Computed values

[DFT-PBE] NbMoCo2Si2 (space group Pmn2_1, #31): volume per atom = 13.0 Å³ per atom